Calculated properties

Q: What does rev-vdW-DF2 give for atomic zinc overlayer on the molybdenum (110) surface (lateral cell area: 1.12 nm²)?
A: The φ (coverage 0.9 nm⁻²) is 4.66 eV, the mean net charge per adsorbate from Bader analysis, coverage 0.9 per nm² is -0.06 e, the φ (coverage 14.3 nm⁻²) is 4.59 eV, the mean net charge per adsorbate from Bader analysis, coverage 14.3 per nm² is -0.07 e, the φ (coverage 18.7 nm⁻²) is 4.45 eV and the mean net charge per adsorbate from Bader analysis, coverage 18.7 per nm² is -0.05 e.

Task: estimate the r2SCAN with HSE06 band edges result for As substituting for Zr in zirconium(IV) oxide [Pca2_1, orthorhombic] (remark: such peaks were too low in GaN; this method missed its lab check on levels).
Answer: vertical emission energy for radiative hole capture by the 0 state 1.17 eV

Q: What does PBEsol + Landauer transport give for the CsCl-type RuAl(110) / 6 atomic planes of rock-salt TiN(001) / CsCl-type RuAl(110) junction (written from the bottom layer up, lattice-matched with 7:10:7 surface cells, strains up to 0.9%, close-packed rows misoriented by 9° at the lower interface and 9° at the upper) (remark: the same calculation in r2SCAN missed its lab check on sharp joins of pure metals; an idealized interface)?
A: The specific resistance (resistance × area) is 4.19 fΩ m², the mean electron reflection probability is 85.1 % and the specific Landauer conductance (per unit area) is 0.2031 ×10¹⁵ S/m².

Task: estimate the HSE06 result for interstitial H in hexagonal La2O3 [P-3m1] (net spin 0 μB at charge +1 and 1 μB at charge 0) (remark: one charge is never the lowest (negative U)).
Answer: E(+/0) - E_VBM 4.80 eV and E_CBM - E(+/0) 0.44 eV

Q: What does HSE06 give for OsTa2B2 [P4/mnc, tetragonal] (relaxed using the r2SCAN functional)?
A: The ⟨vF⟩ is 4.38 ×10⁵ m/s.

Q: What does r2SCAN+rVV10 give for the reaction SiH3* → SiH2* + H* (further dissociation; following SiH4 → SiH3* + H*; the grafted Si is bonded to three W of the surface) on clean W(110) (lateral cell area of 1.13 nm²) (remark: not checked against measurements)?
A: The activation energy is 0.04 eV and the activation energy of the reverse reaction is 0.47 eV.

Q: What does HSE06 at r2SCAN's lattice give for a C-on-Si antisite in 4H-carborundum (4H, q = 0, point group C3v)?
A: The ⟨d(C–C)⟩ over 4 C neighbors of the defect C is 1.669 Å.

Q: What does transition-state theory on optB88-vdW//r2SCAN+rVV10 give for the reaction O-H* + Hf(NMe2)4 → O-Hf(NMe2)3* + HNMe2 (Hf(NMe2)4 = tetrakis(dimethylamido)hafnium) at a full inhibitor layer of acetic acid (bound by AcOH + OH* → C2H3O2* + H2O; 3.9 per nm²), less one molecule per cell, on a-Ta2O5 with a surface OH coverage of 4.7 per nm² (supercell area 1.27 nm², p_gas = 10 Pa) (remark: not checked against measurements; from a constrained structure, not a true saddle; one patch of a glass that a learned potential made; the separated products may be too high; the slab has a lower form; with estimated vibrations)?
A: The log10 of the net rate per site in s⁻¹ at 150 °C, ignoring competing reactions is 4.1, the log10 of the net rate per site in s⁻¹ at 250 °C, ignoring competing reactions is 4.1 and the log10 of the net rate per site in s⁻¹ at 350 °C, ignoring competing reactions is 4.0.

Task: estimate the rev-vdW-DF2 result for NH2 on Ir(111) bearing a (2×2) quarter layer of O at fcc sites (not dissociated, surface concentration 0.98E14 cm-2).
Answer: shortest bond from adsorbate N to surface Ir 2.06 Å

Q: What does RPBE//r2SCAN+rVV10 give for the reaction Hf* + PMe3(g) → Hf(PMe3)* at a top Hf atom (originally bonded to already come out onto the surface, 6.3 Å from its site, and has 6 F) on fluorinated (-111) surface of monoclinic HfO2 with 18.3 F atoms per nm² (restructured surface, 1.31 nm² supercell) (remark: not checked against measurements; a state may be metastable; the surface has many rebuilt forms, and lower ones may exist; the surface is metastable, as it has a lower form)?
A: The reaction energy ΔE for taking up the ligand is -0.34 eV.

Task: estimate the r2SCAN+rVV10//rev-vdW-DF2 result for HI adsorbed on I-precovered Rh(111) with 6.0 I atoms per nm² (lateral cell area: 1.01 nm²) (remark: the same calculation in rev-vdW-DF2 missed its lab check on clean surfaces; the slab's lower magnetic state isn't used).
Answer: chemisorption or physisorption energy (negative if bound) -0.72 eV

Task: estimate the PBE0-D3(BJ)/SMD//B3LYP-D4 with no outer waters and a literature proton hydration energy result for the dissociation of [Ce(SO4)(H2O)7]⁺ into [Ce(SO4)(OH)(H2O)6] and H⁺ in aqueous solution (ligand, in any protonation state: sulfate) (remark: the same calculation in ωB97M-V/SMD missed its lab check; the method's mean absolute error on like measurements is 4.1 log units).
Answer: pK_a at 25 °C 11.2

Q: What does r2SCAN+rVV10 give for a surface Si atom (bonded to 3 Co and 2 Si, and to C of the adsorbate; 0.1 Å above the adsorbate-free surface's top heavy atom; one of 2 alike) beside intact adsorbed CpH on bare CoSi2(111), ending in a Si-Co-Si trilayer (coverage 0.91 per nm²)?
A: The distance from Si to its nearest bonded Co neighbour is 2.27 Å, the longest Si–Co bond is 2.38 Å, the min. Si-Si bond distance is 2.52 Å, the maximum bond distance r_max(Si–Si) is 2.59 Å and the surface–adsorbate Si–C bond length is 1.94 Å.

Q: What does LAK give for D022 titanium trialuminide [I4/mmm, tetragonal] (relaxed using the r2SCAN functional)?
A: The ⟨vF⟩ is 5.91 ×10⁵ m/s.

Q: What does B2GP-PLYP-D3(BJ)//ωB97X-D3(BJ) give for the gas-phase dissociative electron attachment e⁻ + MoCl2I → MoCl2 + I⁻ (remark: not checked against measurements)?
A: The thermochemical reaction threshold ΔE(0 K) is -0.14 eV.

Task: estimate the rev-vdW-DF2 result for the reaction AlH2(N(CH3)3)* → AlH(N(CH3)3)* + H* on Al/Rh-terminated RhAl(110).
Answer: Al–H distance in the transition state, breaking bond 2.63 Å, magnitude of the imaginary vibrational wavenumber at the saddle point, slab kept rigid 340 cm⁻¹, q_Bader(ads) at the TS 0.92 e and ZPE correction to Ea,fwd -0.05 eV

Q: What does r²SCAN give for a Ga atom (bonded to 4 O; 3.09 Å from the defect) at an O vacancy holding one H (charge +1; as H on metal; the missing O was bonded to 3 In and 1 Zn; nearest metals Zn at 2.0 Å, In at 2.0 Å, In at 2.7 Å, In at 3.1 Å and Ga at 3.3 Å) in amorphous InGaZnO4 generated with a cooling rate of 3 K/ps (remark: such values missed their lab check; a learned potential made the glass)?
A: The C_Q(⁷¹Ga) is 7.4 MHz and the EFG asymmetry parameter η is 0.88.

Q: What does HSE06-D3(BJ)//r2SCAN+rVV10 give for the reaction SiH2* → SiH* + H* (decomposition of an adsorbed fragment; the group's H moves to a surface Si atom that is two bonds from its site) bridging the two atoms of one dimer (Si and Si) on Si(001)-(2×1), otherwise clean, 1 subsurface P atom under the site (lateral cell area of 2.36 nm²) (remark: not checked against measurements)?
A: The energy of the products relative to the reactants is -0.04 eV.

Task: estimate the DD-RSH-CAM result for As substituting for P in zinc-blende boron monophosphide [F-43m, cubic].
Answer: only stable charge state q 0.00 e

Task: estimate the BEEF-vdW on rescaled rev-vdW-DF2 geometries result for O substituting for one Si atom in the top layer of the Ni/Si-terminated NiSi(111) surface (off-site relaxation of O, indices for a cell with b < a < c) (remark: the same calculation in rev-vdW-DF2 missed its lab check on pure metals; reference state: a whole plane shifted sideways, so it may depend on the slab's size).
Answer: segregation energy ΔE_seg referenced to a like site 4.9 Å beneath the surface (negative values favour this site) -2.61 eV

Task: estimate the HSE06 (relaxed in HSE06) result for Cl on O's site in amorphous In-Ga-Zn oxide (In:Ga:Zn = 1:1:2) (at an O site originally bonded to In at 2.04 Å, Zn at 2.07 Å, Zn at 2.10 Å, In at 2.17 Å) (remark: a learned potential made the glass; not checked against measurements; one site in one model; includes a lasting rearrangement of the glass).
Answer: ΔE_rxn of O vacancy filling (½Cl2 reference, charge 0 → +1, EF = EC, negative when favored) -1.82 eV and ΔE_rxn of O vacancy filling (½Cl2 reference, charge +2 → +1, EF = EC, negative when favored) -3.21 eV

Task: estimate the r2SCAN+rVV10 result for I_S in free-standing monolayer 1T-HfS2 (remark: depends on the cell's size; not checked against measurements).
Answer: ΔHf for q = 0 with solid I and α-S as reservoirs 1.21 eV

Task: estimate the r2SCAN on r2SCAN+rVV10 geometries result for a surface O atom (bonded to Si, and to Hf of the adsorbate; 0.3 Å below the adsorbate-free surface's top heavy atom) beside the adsorbed product of the step O-HfBr3* + NH3 → O-HfBr2(NH2)* + HBr (earlier: HfBr4 binds at O-H and loses Br as HBr) on (101) surface of α-cristobalite SiO2 with a single-silanol density of 4.9 nm⁻² (adsorbed at an areal density of 0.61/nm²) (remark: the product may have lower forms).
Answer: ground-state Bader charge of O -1.44 e and q_Bader(O) with the core hole (hole charge included) -0.83 e

Q: What does transition-state theory with Eckart tunneling on PW6B95-D3(BJ)//ωB97X-D3(BJ) give for the gas-phase reaction SiCl(CH3)3 + Si(O)(OSiH3)3 → SiCl(CH2)(CH3)2 + Si(OH)(OSiH3)3 (second reactant: a molecular model of a non-bridging oxygen, which is an Si-O radical; surface modeled: silica) (remark: not checked against measurements; overstated, as the saddle lies below the reactants)?
A: The log10(k∞/cm³ molecule⁻¹ s⁻¹) at 100 °C is -13.4, the log10(k∞/cm³ molecule⁻¹ s⁻¹) at 200 °C is -14.1, the log10(k∞/cm³ molecule⁻¹ s⁻¹) at 300 °C is -14.5 and the log10(k∞/cm³ molecule⁻¹ s⁻¹) at 400 °C is -14.8.

Task: estimate the ωB97M-V/SMD//B3LYP-D4 result for the acid hydrolysis reaction of Si(OH)3-OGa(OH)2(H2O) with H3O⁺ (aqueous Si–O cleavage, Ga silicate cluster model) (plus 3 explicit H2O, etchant conc. 1 M, proceeding associatively) (remark: this method missed its lab check; includes the metal's uptake of water; the metal may hold too few waters; forms with a further bridge, which can be much lower, were left out).
Answer: Gibbs free energy of the reactant complex relative to the separated reactants at 25 °C -13.4 kJ/mol, Gibbs energy change from the separated reactants to the first intermediate (adduct) at 25 °C 48.5 kJ/mol, free energy of the hydrogen-transfer transition state TS2 with respect to the isolated reactants at 25 °C 48.6 kJ/mol, ΔG(IM2) relative to isolated reactants (adduct, T = 25 °C) 36.5 kJ/mol, ΔG(separated reactants → Si-O cleavage TS3) at 25 °C 40.2 kJ/mol and Gibbs free energy change from the separated reactants to the product complex at 25 °C 10.7 kJ/mol

Task: estimate the r2SCAN+rVV10//rev-vdW-DF2 result for Al(dmap) adsorbed on Cu(111) (dmap: 1-dimethylamino-2-propoxide) (remark: the same calculation in rev-vdW-DF2 missed its lab check).
Answer: formation energy referenced to solid Al and gas-phase CH4, H2O, NH3 and H2 2.47 eV

Q: What does r2SCAN + Landauer transport give for a symmetric Σ5 [001] tilt grain boundary on the (310) plane of CsCl-type NiAl containing Mo in place of Ni (solute coverage of 3.86 nm⁻²) (remark: this method missed its lab check on pure metals' clean boundaries; may not be converged)?
A: The additional specific resistance due to the solute is 0.241 fΩ m², the specific resistance (resistance × area) is 0.815 fΩ m², the mean electron reflection probability is 44.9 % and the specific Landauer conductance (per unit area) is 0.5511 ×10¹⁵ S/m².

Q: What does rev-vdW-DF2 give for an extra Au atom on the Se side of free-standing Janus monolayer MoSSe in the 2H phase (remark: such values missed their lab check)?
A: The E(+/0) - E_VBM is -0.01 eV, the E_CBM - E(+/0) is 1.62 eV, the ε(+1/0) vs. vacuum is -5.87 eV, the E(0/-) - E_VBM is 1.17 eV, the E_CBM - E(0/-) is 0.44 eV and the ε(0/-1) vs. vacuum is -4.69 eV.

Q: What does DD-PBE0 on r2SCAN+rVV10 geometries give for anatase-type TiO2 doped with 1 Ti-site Nd and 1 O-site F per 8 formula units (most stable of the configurations tested, unstressed, monoclinic Cm) (remark: not checked against measurements; its symmetry isn't settled; 4f levels left out)?
A: The computed bandgap energy is 3.73 eV.

Q: What does r²SCAN give for Si (Fd-3m) doped with 0.463 at.% substitutional Sn (2.3×10²⁰ cm⁻³) (periodically repeated neutral dopants, lattice constants fixed at the undoped r2SCAN values)?
A: The mean stress-free linear lattice strain is 0.091 % and the linear lattice strain per unit dopant concentration is 3.95 Å³.

Q: What does r2SCAN on r2SCAN+rVV10 geometries give for one Kr atom in SiOCN (amorphous, 11 at% H, model formula Si40O40N18C10H14) (at the diffusion bottleneck of one supercell, ring containing 11 Si, 2 C, 2 N and 7 O, centred 2.29 Å from the nearest atom of the undistorted network, closest approach Kr···H 2.47 Å) (remark: not checked against measurements; the glass is a bond-switching model)?
A: The ETS − E_gas for permeation (TS: highest point of the easiest path through the glass, gas: free-gas reference state) is 0.81 eV and the migration energy Em (deepest site to the peak of the lowest-barrier path across the glass) is 0.91 eV.

Task: estimate the r2SCAN-D4//ωB97X-D3(BJ) result for the unimolecular gas-phase decomposition of FeCl2(CO)2 to FeCl2(CO) + CO (remark: not checked against measurements).
Answer: bond dissociation energy at 0 K 0.79 eV